First-principles data

1. LiNbO3-type ZnTiO3 (space group R3c), titanium monovacancy (V(Ti)), at the chemical potential limit most favorable to the defect: r²SCAN with HSE06 band edges formation energy with Fermi level at valence band top (charge +4) 2.25 eV
2. Ba1 O4 W1 (space group P21/c), substitutional chlorine impurity at the oxygen site (Cl(O)), Wyckoff position 4e (0.14, 0.75, 0.71), at the chemical potential limit most favorable to the defect: r²SCAN with HSE06 band edges (remark: further charges may be stable) formation energy with Fermi level at valence band top (charge +1) -2.22 eV
3. wolframite-type InVO4, oxygen self-interstitial (O(i)), at the chemical potential limit most favorable to the defect: r²SCAN with HSE06 band edges formation energy with Fermi level at valence band top (charge +3) 0.35 eV, formation energy with Fermi level at valence band top (charge +2) 1.11 eV
4. LiInMo3O8 (space group P3m1), Re on Mo's site, in the growth that favours it most: r²SCAN with HSE06 band edges (remark: further charges may be stable) formation energy with Fermi level at valence band top (charge +1) -1.38 eV, formation energy with Fermi level at valence band top (charge 0) 0.22 eV
5. Bi1 O4 Ta1 (space group Pnna), tantalum self-interstitial (Ta(i)), at the chemical potential limit most favorable to the defect: r²SCAN with HSE06 band edges (remark: further charges may be stable) formation energy with Fermi level at valence band top (charge +2) -0.60 eV
6. Bi1 O6 Sb1 Sn1 (space group P-31c), tin-on-antimony antisite (Sn(Sb)), at the chemical potential limit most favorable to the defect: r²SCAN with HSE06 band edges formation energy with Fermi level at valence band top (charge -1) 1.87 eV
7. Zn3In2Se6 (space group R3), interstitial In, in the growth that favours it most: r²SCAN+rVV10 with HSE06 band edges (remark: further charges may be stable) formation energy with Fermi level at valence band top (charge +3) -2.10 eV
8. ThNBr (space group P4/nmm), Nb on Th's site, in the growth that favours it most: r²SCAN+rVV10 with HSE06 band edges formation energy with Fermi level at valence band top (charge +1) -0.60 eV, formation energy with Fermi level at valence band top (charge 0) 1.29 eV
9. 4H-SiC, substitutional sodium impurity at the carbon site (Na(C)), Wyckoff position 2b at (1/3, 2/3, 0.44), growth conditions that minimize the defect formation energy: r²SCAN with HSE06 band edges formation energy with Fermi level at valence band top (charge +3) 4.16 eV, formation energy with Fermi level at valence band top (charge +2) 5.30 eV, formation energy with Fermi level at valence band top (charge +1) 7.33 eV, formation energy with Fermi level at valence band top (charge -1) 11.89 eV, formation energy with Fermi level at valence band top (charge -2) 15.35 eV
10. sulvanite-type Cu3VTe4, substitutional iodine impurity at the tellurium site (I(Te)), at the chemical potential limit most favorable to the defect: r²SCAN+rVV10 with HSE06 band edges (remark: further charges may be stable) formation energy with Fermi level at valence band top (charge -1) 2.06 eV
11. LiNbO3-type ZnSnO3 (space group R3c), Cl on O's site, in the growth that favours it most: r²SCAN with HSE06 band edges (remark: further charges may be stable) formation energy with Fermi level at valence band top (charge +1) -0.75 eV
12. β-Ga2O3 (space group C2/m), W on Ga's site, site 4i at 0.34 0 0.19, in the growth that favours it most: r²SCAN with HSE06 band edges formation energy with Fermi level at valence band top (charge +3) -6.87 eV, formation energy with Fermi level at valence band top (charge +2) -4.89 eV, formation energy with Fermi level at valence band top (charge 0) 2.26 eV
13. perovskite KMgF3, potassium-on-magnesium antisite (K(Mg)), at the chemical potential limit most favorable to the defect: r²SCAN with HSE06 band edges (remark: further charges may be stable) formation energy with Fermi level at valence band top (charge 0) 2.02 eV
14. orthorhombic SrSnO3 (space group Pnma), substitutional antimony impurity at the tin site (Sb(Sn)), at the chemical potential limit most favorable to the defect: r²SCAN with HSE06 band edges (remark: further charges may be stable) formation energy with Fermi level at valence band top (charge 0) 0.67 eV
15. Mg1 O1 (space group Fm-3m), carbon in an interstitial position (C(i)), at the chemical potential limit most favorable to the defect: r²SCAN with HSE06 band edges formation energy with Fermi level at valence band top (charge +4) -1.85 eV
16. hexagonal MoTe2, substitutional oxygen impurity at the tellurium site (O(Te)), at the chemical potential limit most favorable to the defect: r²SCAN+rVV10 with HSE06 band edges formation energy with Fermi level at valence band top (charge 0) 1.17 eV